Calculated properties

Mg$_2$Zn$_2$STe$_3$ (space group Pm) by DFT-PBEsol -> bulk modulus B$_0$ 45 GPa
CdZn$_4$SSe$_4$ (space group R3m) by MACE-MPA-0 (machine-learned potential) -> bulk modulus B$_0$ 53 GPa
TaWS$_2$Te$_2$ (space group P3m1) by rVV10 -> bulk modulus B$_0$ 46 GPa
Ti2VAlC2 (space group P63mc) by DFT-PBEsol -> bulk modulus B$_0$ 180 GPa
Sr$_2$AuP (space group Fm$\bar{3}$m) by DFT-PBEsol -> bulk modulus B$_0$ 51 GPa
Hf2W (space group C2/m) by PET-OMat-S (machine-learned potential) -> bulk modulus B$_0$ 124 GPa
Co2Al3 (space group I4/mmm) by DFT-HSE06 -> bulk modulus B$_0$ 149 GPa
Ag$_5$BiF$_8$ (space group C2/m) by DFT-PBEsol -> bulk modulus B$_0$ 34 GPa
MgFeGa (space group I4mm) by DFT-PBEsol (remark: not the ground state) -> bulk modulus B$_0$ 71 GPa
InGa$_2$AlAsSb$_3$ (space group Cm) by DFT (LDA) -> bulk modulus B$_0$ 57 GPa
MgY$_2$SiO$_6$ (space group R$\bar{3}$) by PBE0 -> bulk modulus B$_0$ 177 GPa
SrAuSb (space group P-6m2) by DFT-PBEsol -> bulk modulus B$_0$ 55 GPa
Sr4As2N (space group I4/mmm) by PET-OMat-S (machine-learned potential) -> bulk modulus B$_0$ 43 GPa
AuAlSe2 (space group R-3m) by DFT-PBEsol -> bulk modulus B$_0$ 68 GPa
CaGa$_2$O$_4$ (space group Fd$\bar{3}$m) by BEEF-vdW -> bulk modulus B$_0$ 139 GPa
VRuSb (space group F$\bar{4}$3m), lattice parameters set to VFeSb values by DFT-PBEsol -> bulk modulus B$_0$ 310 GPa
LiInTe$_2$ (space group P$\bar{3}$m1) by DFT-HSE06 -> bulk modulus B$_0$ 35 GPa
HfWPt$_4$ (space group Pmmm) by DFT-r2SCAN -> bulk modulus B$_0$ 261 GPa
Cs$_3$AuO (space group Pm$\bar{3}$m) by DFT (LDA) -> bulk modulus B$_0$ 20 GPa
ordered In$_{0.2}$Al$_{0.8}$N (space group I$\bar{4}$) by DFT-r2SCAN -> bulk modulus B$_0$ 196 GPa
CsRbLi$_2$BrCl$_3$ (space group Cm) by DFT-PBEsol -> bulk modulus B$_0$ 18 GPa
BiSb$_3$P$_4$S$_4$ (space group P1) by rVV10 -> bulk modulus B$_0$ 21 GPa
KNa$_5$H$_4$F$_2$ (space group Cmmm) by DFT-PBEsol -> bulk modulus B$_0$ 29 GPa
K$_2$InBiCl$_6$ (space group R3) by DFT-PBEsol -> bulk modulus B$_0$ 18 GPa
ZnAgCl$_3$ (space group P$\bar{3}$1m) by DFT-PBEsol -> bulk modulus B$_0$ 27 GPa
Pd$_9$MgZn$_2$ (space group P$\bar{3}$m1) by PET-MAD-S 1.6 (machine-learned potential) -> bulk modulus B$_0$ 140 GPa
ZrAuZn$_4$ (space group P6/mmm) by DFT-PBEsol -> bulk modulus B$_0$ 123 GPa
B$_4$P$_2$AsSb (space group R3m) by PET-MAD-S 1.6 (machine-learned potential) -> bulk modulus B$_0$ 142 GPa
Zn4SeTe3 (space group Pmm2) by PET-MAD-S 1.6+D3(BJ) (machine-learned potential) -> bulk modulus B$_0$ 52 GPa
Ca$_2$LiO$_2$Br (space group R$\bar{3}$m) by DFT-PBEsol -> bulk modulus B$_0$ 60 GPa
Zr2SiGeO8 (space group I-4) by PET-OMAD-S (machine-learned potential) -> bulk modulus B$_0$ 225 GPa
Sr$_2$CaMoO$_6$ (space group C2/m) by DFT-PBEsol -> bulk modulus B$_0$ 123 GPa